DFT results

Calculations on Hf adatom on a free-standing 1H-NbS₂ monolayer containing a single top-layer S vacancy with r²SCAN+rVV10 on rev-vdW-DF2 geometries (remark: this method missed its lab check; noisy, as this method makes the sheet falsely magnetic) yield an energy relative to the free atom (at the transition state for passing through) of -5.22 eV and an energy relative to an adatom on the pristine sheet (at the transition state for passing through) of 2.31 eV.
Calculations on the La_Si defect in 3C-SiC (F4̄3m, No. 216) with HSE06 yield a distance from the La atom to its nearest neighbour, C (charge +1) of 2.29 Å, a displacement of the La atom from the lattice site (charge +1) of 0.25 Å, a distance from the La atom to its nearest neighbour, C (charge 0) of 2.29 Å, a displacement of the La atom from the lattice site (charge 0) of 0.23 Å, a distance from the La atom to its nearest neighbour, C (charge -1) of 2.28 Å and a displacement of the La atom from the lattice site (charge -1) of 0.02 Å.
Calculations on HfCl4 adsorbed on a full inhibitor layer of trimethoxy(propyl)silane (bound by Si(nPr)(OMe)3 + H* → SiC5H13O2* + CH4O; 2.5 per nm²), less one molecule per cell, on a-HfO₂ slab with 6.7 surface OH per nm² (1.19 nm² slab cell, gas phase at 10 Pa) with transition-state theory on rev-vdW-DF2//r²SCAN+rVV10 (remark: not checked against measurements; one patch of a glass that a learned potential made; with estimated vibrations) yield a log10 of the equilibrium fractional coverage by the intact molecule, ignoring reactions (250 °C) of -0.2.
With LAK, we obtain for tetragonal Cu₄La₅P₄O₄Cl₂ (I4/mmm, No. 139) (r2SCAN-optimized geometry) a product ρλ of resistivity and mean free path (constant mean free path, along a) of 36.1 ×10⁻¹⁶ Ω m², a product ρλ of resistivity and mean free path (constant mean free path, along c) of 43000 ×10⁻¹⁶ Ω m² and a product ρλ of resistivity and mean free path (constant mean free path, from the conductivity's mean over directions) of 54.1 ×10⁻¹⁶ Ω m².
With HSE06 on r²SCAN geometries, we obtain for an O atom (bonded to 3 In and 1 Zn at 2.00 to 2.29 Å) in amorphous In-Ga-Zn oxide (In:Ga:Zn = 4:1:1) (defect-free, quenched sample 1) (remark: such values missed their lab check; a learned potential made the glass) a quadrupole coupling C_Q of ¹⁷O of -2.29 MHz.
Calculations on the Cl dopant at the O site of amorphous In-Zn-O with cation ratio In:Zn = 1:3 (O site, pre-defect nearest-neighbor distances 2.08 Å (In), 2.11 Å (In), 2.15 Å (Zn), 2.35 Å (In)) with HISS (remark: a learned potential made the glass; not checked against measurements; one site in one model) yield a reaction energy of filling the O vacancy (negative if favourable) (from ½Cl2, charge 0 when empty and +1 when filled, Fermi level at the conduction band minimum) of -1.30 eV and a reaction energy of filling the O vacancy (negative if favourable) (from ½Cl2, charge +2 when empty and +1 when filled, Fermi level at the conduction band minimum) of -1.40 eV.
Calculations on a free pair of neutral calcium and xenon atoms (collision: head-on, energy: CM frame, electronic state: lowest found) with scalar-relativistic r²SCAN (remark: not checked against measurements) yield a distance of closest approach (at 1 eV) of 2.682 Å, a distance of closest approach (at 3 eV) of 2.299 Å, a distance of closest approach (at 10 eV) of 1.913 Å, a distance of closest approach (at 30 eV) of 1.564 Å, a distance of closest approach (at 100 eV) of 1.187 Å and a distance of closest approach (at 300 eV) of 0.881 Å.
Calculations on the reaction Si-O + HF → Si-F + H-O of one molecule with one Si-O bond in borophosphosilicate glass with three B and two P to 14 Si (modelled as Si28B6P4O75) (at one 1.61 Å bond picked as typical, with the attacked Si bonded to 4 O, and the leaving O to 2 Si at an angle of 150° to the bond) with r²SCAN on r²SCAN+rVV10 geometries (remark: the same calculation in r2SCAN+rVV10 missed its lab check on reaction energies; the glass is a bond-switching model) yield a reaction energy (from the free gas and the empty glass, negative if favourable) of 0.18 eV.
Calculations on monoclinic Pt₅P₂ (C2/c, No. 15) (r²SCAN geometry, b < c < a setting) with r²SCAN + spin-orbit coupling + Boltzmann transport with a constant mean free path (remark: the same calculation in r2SCAN missed its lab check) yield an apparent carrier density from the size of the mean Hall coefficient at 295 K of 5.09 ×10²² cm⁻³ and a Hall mobility at 295 K per nm of mean free path of 0.554 cm²/(V s).
With HSE06, we obtain for the Co_Al defect in corundum (Al₂O₃) a distance from the Co atom to its nearest neighbour, O (charge +1) of 1.85 Å, a displacement of the Co atom from the lattice site (charge +1) of 0.09 Å, a distance from the Co atom to its nearest neighbour, O (charge 0) of 1.91 Å, a displacement of the Co atom from the lattice site (charge 0) of 0.09 Å, a distance from the Co atom to its nearest neighbour, O (charge -2) of 2.03 Å and a displacement of the Co atom from the lattice site (charge -2) of 0.06 Å.
Calculations on a Zn atom (bonded to 4 O at 1.95 to 1.99 Å) in non-crystalline In–Ga–Zn oxide with [In]:[Ga]:[Zn] = 2:1:2 (quenched, defect-free, sample ID 1) with r2SCAN (remark: such values missed their lab check; a learned potential made the glass) yield a quadrupole coupling C_Q of ⁶⁷Zn of -10.2 MHz and a field-gradient asymmetry η of 0.80.
With B2GP-PLYP-D3(BJ)//ωB97X-D3(BJ), we obtain for the gas-phase dissociative ionization e⁻ + WF5(OEt) → WF5⁺ + OEt + 2 e⁻ (remark: not checked against measurements; a structure keeps a stray imaginary mode) a thermochemical threshold energy at 0 K of 13.10 eV.
With r²SCAN+rVV10, we obtain for the reaction NH3(g) + H* → NH2* + H2(g) (exchange with a surface group; the molecule's H atom bonds to the surface group's H atom, and the rest of the molecule stays on the surface) at a surface Al atom on otherwise clean AlN(112̄0) surface (surface cell area 1.07 nm²) (remark: not checked against measurements; a higher saddle may lie on the way; the barrier may be largely the molecule's release from another site) an activation barrier (from the adsorbed state) of 1.70 eV, a transition-state energy (relative to the separated reactants) of -0.46 eV and a reverse barrier (from the adsorbed products) of 0.58 eV.
With PBEsol + Boltzmann transport with a constant relaxation time, we obtain for NiAs-type BiNi (r2SCAN-optimized geometry) (remark: the same calculation in r2SCAN missed its lab check on Hall coefficients for a constant mean free path) an ordinary weak-field Hall coefficient at 295 K (negative if electron-like) (field along a) of -0.627 ×10⁻¹⁰ m³/C, an ordinary weak-field Hall coefficient at 295 K (negative if electron-like) (field along c) of -1.38 ×10⁻¹⁰ m³/C and an ordinary weak-field Hall coefficient at 295 K (negative if electron-like) (averaged over directions) of -0.878 ×10⁻¹⁰ m³/C.
With DD-r²SCAN, we obtain for the Nᵢ-Sb_Si associate in c-Si (spin-polarized, total moment 1 μB at charge state +1 and 0 μB at charge state 0) a transition level above valence band (+1/0) of 0.38 eV and a transition level below conduction band (+1/0) of 0.77 eV.
Calculations on a Ga atom (bonded to 4 O; 3.57 Å from the defect) at interstitial H (charge +1; as a hydroxyl; nearest metals Zn at 2.4 Å, Ga at 2.5 Å, Zn at 2.6 Å, Zn at 2.8 Å and Zn at 2.9 Å) in non-crystalline In–Ga–Zn oxide with [In]:[Ga]:[Zn] = 1:3:6 with r2SCAN (remark: not checked against measurements; a learned potential made the glass; without the cell's charged background, about 0.2 eV higher per unit of positive charge; with the core hole its sign may differ) yield an initial-state Ga 1s binding-energy shift (relative to its element's mean in the defect-free film) of -0.05 eV and an initial-state Ga 1s binding-energy shift (relative to the same atom without the defect) of 0.00 eV.